TaCl5 on the pristine bixbyite In2O3 (111) surface, coverage 0.56 per nm², reacted: split into TaCl4 (on In and O) and Cl (on In), 1 Ta-Cl bond opened by HSE06-D3//r²SCAN+rVV10 (remark: not checked against measurements; other products may be lower) → ΔE_ads, reactive, from the gas phase (exothermic < 0) -4.18 eV
SiMe3Cl adsorbed on GaN(0001), with H on three in four of the top Ga atoms, coverage 0.95 per nm², reacted: split into SiC3H9 (on H) and Cl (on Ga), 1 Si-Cl bond opened by rev-vdW-DF2//r²SCAN+rVV10 (remark: not checked against measurements; the slab has an unscreened polarization field; other products may be lower) → ΔE_ads, reactive, from the gas phase (exothermic < 0) -1.06 eV
Ge(100)-(2×1) with one SH and one H on each dimer (SH all on the same side of the row) and adsorbed O3, coverage 0.78 per nm², reacted: split into O2 (on Ge) and O (on Ge), 1 O-O bond opened by RPBE-D3//r²SCAN+rVV10 (remark: not checked against measurements; other products may be lower) → ΔE_ads, reactive, from the gas phase (exothermic < 0) -4.81 eV
hexafluoroacetylacetone (enol) adsorbed on hydroxylated monoclinic HfO2(-111), with 2.3 terminal OH, 2.3 bridging OH and 2.3 H2O per nm², coverage 0.76 per nm², reacted: split into C5HO2F6 (on Hf) and H (on O), 1 O-H bond opened by r²SCAN+rVV10 (remark: not checked against measurements; other products may be lower) → ΔE_ads, reactive, from the gas phase (exothermic < 0) -1.66 eV
AsH3 adsorbed on bare AlN(10-10), coverage 1.08 per nm², reacted: split into AsH2 (on Al) and H (on N), 1 As-H bond opened by RPBE-D3//r²SCAN+rVV10 (remark: not checked against measurements; other products may be lower) → ΔE_ads, reactive, from the gas phase (exothermic < 0) -1.98 eV
Si2Cl6 adsorbed on hydroxylated wurtzite ZnO(0001) with 5.6 bridging OH per nm², coverage 0.92 per nm², reacted: split into Si2Cl5 (on O) and Cl (on Zn), 1 Si-Cl bond opened by RPBE-D3//r²SCAN+rVV10 (remark: not checked against measurements; the slab has an unscreened polarization field; other products may be lower) → ΔE_ads, reactive, from the gas phase (exothermic < 0) -3.47 eV
WF6 adsorbed on amorphous Si3N4 (F: 4.3 nm⁻², NH: 4.3 nm⁻²), coverage 0.86 per nm², reacted: split into WF5 (on N) and F (on Si), 1 W-F bond opened by ωB97M-V//r²SCAN+rVV10 (remark: not checked against measurements; one small patch, and a learned potential made the glass; the surface is metastable, as it has a lower form; other products may be lower) → ΔE_ads, reactive, from the gas phase (exothermic < 0) -0.96 eV
Hf(NMe2)4 adsorbed on bare tetragonal SrTiO3(001), TiO2-ended, coverage 0.83 per nm², reacted: split into HfC6H18N3 (on O and Ti) and C2H6N (on Ti), 1 Hf-N bond opened by RPBE-D3//r²SCAN+rVV10 (remark: not checked against measurements; the real surface's reconstruction is left out; other products may be lower) → ΔE_ads, reactive, from the gas phase (exothermic < 0) -4.74 eV